Formula, Space group, Functional, Remark, Highest optical phonon frequency at Γ [cm-1]
hcp iron, "P63/mmc, No. 194", PBE, doubtful; without LO-TO splitting, 324